{"compound": "LuBiO3", "space_group": "R3c", "system": "neutral O vacancy", "method": "r2SCAN meta-GGA", "ΔM_tot per vacancy [μB]": 0.00}